Simulation summary

Compound  Case  Method  Remark  σ(E_f) over sites, q = -1 [eV]
F_O defect in melt-quenched amorphous InGaZnO4 (quench rate: 270 K/ps)  Fermi energy set to the CBM, with respect to ½F2 and ½O2  DD-PBE0  a learned potential made the glass; not checked against measurements; some of its traps are shallow in r2SCAN, and may ionise in a larger cell  0.45